Simulation summary

formula; symmetry; system; theory; remark; result
gaseous IrHF; -; name: fluorohydridoiridium; ωB97M-V//ωB97X-D3(BJ); -; "contribution of iridium 6s atomic orbitals to the molecular orbital holding the excess electron in the relaxed anion 53 %; contribution of iridium 5d atomic orbitals to the molecular orbital holding the excess electron in the relaxed anion 44 %; RMS radius of the excess-electron orbital in the relaxed anion 1.6 Å"
amorphous SiO2 network; -; one triplet O2 molecule, at the minimum-energy site of one simulation cell, centre 3.11 Å from the closest atom of the guest-free glass, closest contact O···O = 3.08 Å; r2SCAN on r2SCAN+rVV10 geometries; "not checked against measurements; a learned potential made the glass; the search can miss sites where the gas takes an electron or reacts"; dissolution energy (referenced to the free gas, negative if favorable) -0.10 eV
Ru(0001), with a quarter layer of O in hcp hollows (2×2); -; O atom (bonded to Mo) of intact adsorbed MoO2Cl2, coverage 0.99 per nm²; r2SCAN ΔSCF on r2SCAN+rVV10 geometries; "not checked against measurements; at best metastable, as a reacted form is lower"; "ΔBE(O 1s) vs. O bonded to Mo in MoO2Cl2(g) (adsorbate-free surface work function Φ added) -3.55 eV; O 1s BE shift, initial-state part (adsorbate-free surface WF added, reference: O bonded to Mo in gas-phase MoO2Cl2) -0.39 eV; final-state contribution to the O 1s core-level shift relative to O bonded to Mo in gas-phase MoO2Cl2, with the work function of the adsorbate-free surface added -3.16 eV"
low-density amorphous InGaZnO4 (4.75 g/cm³); -; "Ga atom (bonded to 4 O; 3.39 Å from the defect) at interstitial H (charge -1; as a hydroxyl; nearest metals Ga at 2.4 Å, Zn at 2.6 Å, In at 2.8 Å, Zn at 3.3 Å and Zn at 3.4 Å)"; DFT (r2SCAN); "not checked against measurements; a learned potential made the glass; metals trap two of the electrons, and in HSE06 such forms are almost never as stable as charge +1; includes a lasting rearrangement of the glass; without the cell's charged background, about 0.2 eV higher per unit of positive charge; with the core hole its sign may differ"; "Ga 1s BE shift (initial state only) vs. mean Ga BE of the defect-free film -0.33 eV; change in the atom's initial-state Ga 1s binding energy on introducing the defect 0.03 eV"
clean molybdenum (110) surface; -; "reaction MoO2Cl2 → MoOCl2* + O* at a full inhibitor layer of CF3COOH (bound by CF3COOH → C2OF3* + O* + ½ H2; 3.9 per nm²), A = 1.54 nm² per cell"; r2SCAN+rVV10; not checked against measurements; adsorbed-product state energy with respect to the isolated reactants -1.69 eV
loss of one H atom from adsorbed CHCHCHCHCO to the Co(0001) surface, leaving CCHCHCHCO* and H*; -; -; RPBE//rev-vdW-DF2; not checked against measurements; reaction energy relative to isolated adsorbed species, without coadsorbate interactions -0.08 eV
aq. reaction producing GeHF2(GeH3) + H2 from HF + GeH2F(GeH3); -; 1 M undissociated species in pure water, implicit solvent only; LC-ωPBE-D3(BJ)/SMD//B3LYP-D4; "checked against only a few measurements; the continuum hydrates HF too weakly"; ΔrG(25 °C) -38.7 kJ mol⁻¹
indium(III) nitride; -; Ta substitutional on In; hybrid DFT (HSE06); "a further charge may be stable; this method missed its lab check"; "highest thermodynamically stable charge state 2 e; lowest stable charge state 0.00 e"
silicon; -; defect pair of H at an interstitial site and Fe at an interstitial site, charge +2, spin 3/2, about Cs symmetry, nucleus: Si with 4 Si at 2.34 to 2.36 Å, 4.79 Å from the atom with the most spin, mean of 2 alike; DD-PBE0 on HSE06 geometries; -; ∫(ρ↑ − ρ↓) dV over the atom's Voronoi cell 0.018 electrons
H_O in a-InGaO (In:Ga = 3:1); -; average over sites; HSE06 (relaxed in HSE06); "a learned potential made the glass; not checked against measurements; the RPA puts such levels lower in energy; leaves out sites that trap nothing, so probably too deep for the whole film; some of its traps are shallow in r2SCAN, and may ionise in a larger cell"; "(+/−) level's depth below the conduction band minimum -0.91 eV; (+1/-1) charge transition level below the conduction band minimum, after any downhill hop in each charge state -1.16 eV"
W on N's site in free-standing monolayer h-BN; -; -; hybrid DFT (HSE06); such sites, shapes and spins missed their lab check; "nearest-neighbour W–B distance in charge state -1 2.09 Å; Bader charge of W for the defect in charge state -1 0.02 e"
the reaction Al(CH3)2Cl* → Al(CH3)Cl* + CH3* on Al-terminated θ-CuAl2(001) precovered with 6.8 CH3 per nm²; -; 1.46 nm² cell; optB88-vdW//rev-vdW-DF2; "the same calculation in rev-vdW-DF2 missed its lab check on clean surfaces' barriers; the surface itself rearranges; the layer rearranges into a higher form than its reference, and a lower one may exist"; "reaction barrier measured from the adsorbed reactant 1.43 eV; ETS relative to the gas-phase reactant 0.74 eV"
the aqueous equilibrium [Sb(OH)3] + H3PO4 + H2O ⇌ [Sb(H2PO4)(OH)2(H2O)2]; -; ligand, in any protonation state: phosphate; PBE0-D3(BJ)/SMD//B3LYP-D4 with 12 explicit outer waters; not checked against measurements, and ωB97M-V/SMD's mean absolute error on binding constants is 1.8 log units; common logarithm of the reaction equilibrium constant at 25 °C -2.9
clean (110) surface of tungsten; -; one impact of a neutral 50 eV Ar atom, projectile launched perpendicular to the surface, aimed to miss top-layer tungsten by 0.87 Å and tungsten 2.1 Å deep by 0.84 Å, 0 K substrate, depths taken from the highest host atom, negative above it; r2SCAN molecular dynamics; one trajectory, not a mean; "E_kin,slab(t = 0.8 fs) 0.00 eV; E_kin,slab(t = 5 fs) 0.00 eV; E_kin,slab(t = 9.2 fs) 0.00 eV; E_kin,slab(t = 13.4 fs) 0.00 eV; E_kin,slab(t = 17.7 fs) 0.05 eV; E_kin,slab(t = 22.9 fs) 3.83 eV"
zirconium digermanide; Cmcm, orthorhombic; r2SCAN-relaxed structure, c < a < b; r2SCAN + SOC + Boltzmann transport with a constant mean free path; "the same calculation in r2SCAN missed its lab check; so anisotropic that a polycrystal's value can lie far from the mean"; "apparent Hall density at T = 295 K based on the magnitude of the average RH 0.269 ×10²² cm⁻³; Hall mobility per nm of mean free path at 295 K 9.17 cm2/V·s"
gaseous LaMe3; -; name: trimethyllanthanum; binary-encounter-Bethe (BEB) theory on Hartree-Fock orbitals with an ωB97M-V threshold; "not checked against measurements; Hartree-Fock's electronic state may differ from DFT's"; "10 eV total electron ionisation (EI) cross-section 1.25 Å²; 12 eV total electron ionisation (EI) cross-section 2.59 Å²; 15 eV total electron ionisation (EI) cross-section 4.83 Å²; 20 eV total electron ionisation (EI) cross-section 8.65 Å²; 30 eV total electron ionisation (EI) cross-section 13.2 Å²; 50 eV total electron ionisation (EI) cross-section 16.6 Å²"